First-principles data

a-HfO2 (6.7 OH/nm²), reaction O-H* + HfCl4 → O-HfCl3* + HCl at a full inhibitor layer of trimethoxy(phenyl)silane (bound by SiPh(OMe)3 + H* → SiC8H11O2* + CH4O; 2.5 per nm²), less one molecule per cell,, 1.19 nm² cell, gas at 10 Pa
functional: transition-state theory on HSE06-D3(BJ)//r²SCAN+rVV10
remark: not checked against measurements; one patch of a glass that a learned potential made; the reference layer relaxed to a lower form; with estimated vibrations
log10 of the net rate per site in s⁻¹, ignoring competing reactions (150 °C): -7.8
log10 of the net rate per site in s⁻¹, ignoring competing reactions (250 °C): -3.8
log10 of the net rate per site in s⁻¹, ignoring competing reactions (350 °C): -1.1